1. Pt(CO)₂(NH₃)⁻(g, loosely bound complex) → Pt(CO)(NH₃)⁻(g) + CO(g): ωB97M-V//ωB97X-D3(BJ) (remark: not checked against measurements) dissociation energy at 0 K 0.93 eV
2. hafnium orthosilicate (I4₁/amd, tetragonal), C in an interstitial position, at the chemical-potential limit giving the lowest formation energy, Δμ(C) = 0 eV (elemental reference): r2SCAN with HSE06 band edges (remark: a lower state may be missing; not checked against measurements) formation energy with Fermi level in mid gap 7.06 eV
3. gaseous 3-hexyne, C atom (bonded to 3 H and C; one of 2 alike), isolated molecule: r2SCAN+rVV10 bond length C-H 1.09 Å, bond length C-C 1.53 Å
4. the reaction MoH2* + H* → MoH* + H2* on Mo(110): RPBE//rev-vdW-DF2 (remark: this method puts whole depositions too far uphill) reaction energy (each species adsorbed separately) 0.97 eV
5. wurtzite-type Al₀.₆₇Sc₀.₃₃N with lutetium substituted on 16.7% of the cation sites, zero pressure, one Al₂₄Sc₁₆Lu₈N₄₈ SQS: DFT-r2SCAN (remark: the same calculation in r2SCAN+rVV10 missed its lab check) optical permittivity perpendicular to c 5.31, optical permittivity along c 5.57
6. the aqueous oxidation of the Si-Sn bond of Si(OH)3-SnH3 (a cluster model of SiGeSn) by peracetic acid, 3 further explicit waters, etchant at 1 mol/L, multistep oxidation: r2SCAN-D4/SMD//B3LYP-D4 (remark: this method missed its lab check) Gibbs energy of the reactant complex relative to the separated reactants (25 °C) 8.7 kJ/mol, Gibbs energy of the first transition state relative to the separated reactants (Si-O forms, 25 °C) 64.2 kJ/mol, Gibbs energy of the first intermediate relative to the separated reactants (adduct, 25 °C) 48.8 kJ/mol, Gibbs energy of the second transition state relative to the separated reactants (Si-Sn breaks and H transfer, 25 °C) 46.7 kJ/mol, Gibbs energy of the second intermediate relative to the separated reactants (with the bond broken and a new group on the center, 25 °C) 9.3 kJ/mol, Gibbs energy of the third transition state relative to the separated reactants (Sn-O forms and O-O breaks, 25 °C) 13.5 kJ/mol
7. Si(100)-(2×1):F with F–Si–Si–F dimers, O atom (bonded to Mo) of intact adsorbed MoO2Cl2, adsorption density 0.85 nm⁻²: r2SCAN ΔSCF on r2SCAN+rVV10 geometries (remark: not checked against measurements; a bond of the surface opens; less sure, as electrons probably drifted into a level that the hole pulls down) core-level O 1s binding-energy shift (relative to O bonded to Mo in gaseous MoO2Cl2) -1.28 eV, final-state (screening) part of the O 1s shift (relative to O bonded to Mo in gaseous MoO2Cl2) -2.08 eV
8. splitting of surface-bound SiIN(C(CH₃)(NCH₃))(CH₃) into surface-bound SiN(C(CH₃)(NCH₃))(CH₃) and one iodine adatom on the Ni-terminated (100) face of δ-phase Ni₂Si (unit cell with b < a < c): harmonic transition-state theory on optB88-vdW//rev-vdW-DF2 (remark: the same calculation in rev-vdW-DF2 missed its lab check on barriers; an adsorbate has partly split) log10 of the forward rate constant in s⁻¹ (200 °C) 11.7, log10 of the forward rate constant in s⁻¹ (300 °C) 11.8, log10 of the forward rate constant in s⁻¹ (400 °C) 11.9
9. Ni₅Al₃ (Cmmm, orthorhombic), vacant Ni site, Wyckoff 4h Ni site, lattice parameter a smaller than b: PBEsol + defect scattering theory (remark: not checked against measurements) residual resistivity in the dilute limit (averaged over directions) 17.6 μΩ cm per at.%
10. O adatom on the Rh(111) surface with an initial O areal density of 11.9 nm⁻², slab area 1.01 × 10⁻¹⁴ cm² per cell: RPBE//rev-vdW-DF2 (remark: the same calculation in rev-vdW-DF2 missed its lab check on clean surfaces) formation energy (against H2O(g) and H2(g)) 1.95 eV, change in adsorption energy from the clean surface (positive if weaker) 1.34 eV
11. CsCl-type IrAl, single-crystalline, (111) top surface, in-plane current with I ⟂ [101̄], specularity parameter p = 0 at all surfaces: r2SCAN + a Boltzmann size-effect model (remark: not checked against measurements; its bulk resistivity comes from a calculation that missed its lab check) thin-film resistivity at 295 K (5 nm thick) 25.8 μΩ cm, thin-film resistivity at 295 K (10 nm thick) 16.4 μΩ cm, thin-film resistivity at 295 K (20 nm thick) 10.8 μΩ cm
12. dmap adsorbed on Al/Ni-terminated NiAl(110), dmap: 1-dimethylamino-2-propoxide: RPBE//rev-vdW-DF2 (remark: the same calculation in rev-vdW-DF2 missed its lab check) formation energy (against CH4(g), H2O(g), NH3(g) and H2(g)) 5.55 eV
13. HfNiP (Pnma), r2SCAN structure, axes b < a < c: HSE06 + Boltzmann transport with a constant mean free path (remark: the same calculation in r2SCAN missed its lab check; a component's sign depends on the scattering that is assumed) ordinary weak-field Hall coefficient at 295 K (negative if electron-like) (field along a) 1.76 ×10⁻¹⁰ m³/C, ordinary weak-field Hall coefficient at 295 K (negative if electron-like) (field along b) 2.08 ×10⁻¹⁰ m³/C, ordinary weak-field Hall coefficient at 295 K (negative if electron-like) (field along c) 5.22 ×10⁻¹⁰ m³/C, ordinary weak-field Hall coefficient at 295 K (negative if electron-like) (averaged over directions) 3.02 ×10⁻¹⁰ m³/C
14. amorphous gallium zinc oxide with an atomic Ga:Zn ratio of 1:1, Ga atom (bonded to 4 O; 2.71 Å from the defect) at interstitial H (charge +1; as a hydroxyl; nearest metals Ga at 2.2 Å, Zn at 2.4 Å, Zn at 2.5 Å, Zn at 2.6 Å and Ga at 2.7 Å): LAK on r2SCAN geometries (remark: such values missed their lab check; a learned potential made the glass) quadrupole coupling C_Q of ⁷¹Ga 11.3 MHz
15. clean Mo(110) compared with amorphous SiO₂ with an OH density of 4.1 nm⁻², initial uptake of tricarbonyl(cycloheptatriene)molybdenum after the inhibitor ethanol (100 Pa; a full layer wherever it stays), p_precursor = 10 Pa: transition-state theory on rev-vdW-DF2//r2SCAN+rVV10 (no better than guessing on published processes) (remark: this method missed its lab check on sticking probabilities; first steps on ideal surfaces, not a film's selectivity; one patch of a glass that a learned potential made; the limits are for a further step that takes 1 s or no time; the slab has a lower form; this approach missed its lab check on selectivity; uptake on Mo(110) is rough; uptake on SiO2 may be too low) lower limit of log10 of the uptake rate on Mo(110) over that on SiO2 (150 °C) -20.4, lower limit of log10 of the uptake rate on Mo(110) over that on SiO2 (250 °C) -17.0, lower limit of log10 of the uptake rate on Mo(110) over that on SiO2 (350 °C) -14.7, upper limit of log10 of the uptake rate on Mo(110) over that on SiO2 (150 °C) -18.7, upper limit of log10 of the uptake rate on Mo(110) over that on SiO2 (250 °C) -13.2, upper limit of log10 of the uptake rate on Mo(110) over that on SiO2 (350 °C) -9.4
16. SiO₂(101) (α-cristobalite, single SiOH: 4.9 nm⁻²), Ru atom (in C7H11Ru; bonded to 5 C, and to 2 O of the surface) of the adsorbed product of the step O-H* + Ru(EtCp)(dmpd) → O-Ru(dmpd)* + EtCpH (dmpd = 2,4-dimethylpentadienyl), adsorption density 0.61 nm⁻²: r2SCAN on r2SCAN+rVV10 geometries (remark: the product may have lower forms) Bader charge of Ru (ground state) 0.85 e, Bader charge of Ru (with the core hole, counting its charge) 0.66 e, adsorbate's gain of Bader electrons with the core hole (which overstates the charge transfer) 0.26
17. polar o-phase (Pca21) HfO₂ (001) film with 4 layers of metal ions and vacuum on both sides, polar axis: c, adsorbed H₂O: 2 per face, cell area: 26 Å²: HSE06 on r2SCAN+rVV10 geometries (remark: the same calculation in r2SCAN+rVV10 missed its lab check; includes the effect of the field from its faces' net charge; it may have no barrier to the lower form; rough, as the bare film leaves this phase; only metastable) energy change from the bare film (per H2O taken up, negative if favorable) -1.082 eV
18. monolayer Ga₂S₃ in the α-In₂Se₃ structure, at +1% biaxial strain, in a form with sixfold metals and the middle anion centred (AbCaB), on the polar form's lattice: r2SCAN+rVV10 (remark: not checked against measurements) energy relative to the polar form 485.25 meV per 5-atom cell
19. antipolar orthorhombic (Pbca) HfO2 with Mg on 3.12% of the cation sites and compensating vacancies on 1.56% of the O sites, clamped to the polar phase's (111) plane at +3% biaxial strain, in its own lowest orientation, one quasi-random Hf31MgO63 cell: r2SCAN+rVV10 (remark: not checked against measurements) energy relative to the polar Pca21 film 3.8 meV per formula unit
20. gaseous TiCl2(NMe2)2, name: dichlorobis(dimethylamido)titanium: binary-encounter-Bethe (BEB) theory on Hartree-Fock orbitals with an ωB97M-V threshold (remark: not checked against measurements; Hartree-Fock's electronic state may differ from DFT's) peak total electron-impact ionization cross section 24.1 Å², electron energy at the peak of the ionization cross section 76 eV
21. gaseous TiCl2(NH2)⁺, singlet, cation of: amidodichlorotitanium: ωB97X-D3(BJ) zero-point energy 0.777 eV, lowest harmonic wavenumber 82 cm-1, highest harmonic wavenumber 3581 cm-1
22. reaction IrCp(CO)2(g) → Ir(s) + 19/4 C(s) + CO2(g) + 5/4 CH4(g): RPBE//rev-vdW-DF2 (remark: this method missed its lab check, putting depositions too far uphill) electronic reaction energy -2.60 eV, reaction free energy with each gas at 1 bar (200 °C) -3.05 eV, reaction free energy with each gas at 1 bar (300 °C) -3.14 eV, reaction free energy with each gas at 1 bar (400 °C) -3.23 eV
23. gas-phase reaction MoO2Br2 + cyclo[OSiH2OSiH2OSiH2] → MoO2(OSiH2OSiH2OSiH2Br)Br, second reactant: a molecular model of a siloxane ring of three Si; surface modeled: silica: transition-state theory with Eckart tunneling on PBE0-D3(BJ)//ωB97X-D3(BJ) (remark: not checked against measurements) log10 of the rate constant in cm³ molecule⁻¹ s⁻¹ (100 °C, high-pressure limit) -27.1, log10 of the rate constant in cm³ molecule⁻¹ s⁻¹ (200 °C, high-pressure limit) -24.6, log10 of the rate constant in cm³ molecule⁻¹ s⁻¹ (300 °C, high-pressure limit) -22.9, log10 of the rate constant in cm³ molecule⁻¹ s⁻¹ (400 °C, high-pressure limit) -21.7
24. gaseous SiH2(OtBu)⁺, singlet, cation of: (tert-butoxo)dihydridosilicon: ωB97X-D3(BJ) Hirshfeld charge on the Si atom 0.79 e, Hirshfeld charge on each lone H on the central Si 0.02 e, Hirshfeld charge on the tert-butoxo ligand 0.18 e